formula  method  smallest bond length between I of the adsorbate and Al of the surface [angstrom]  longest carbon-hydrogen bond length in the adsorbate [angstrom]  d(C–I) in the adsorbate [angstrom]
CH3I adsorbed on Al-terminated θ-CuAl2(001)  rev-vdW-DF2  2.96  1.10  2.20